Calculated properties

## wurtzite beryllia [P6₃mc], gold interstitial
HSE results
remark: this charge state isn't settled
minimum Au–Be interatomic distance in charge state -2: 2.03 Å
minimum Au–Be interatomic distance in charge state -3: 2.01 Å
minimum Au–Be interatomic distance in charge state -5: 2.01 Å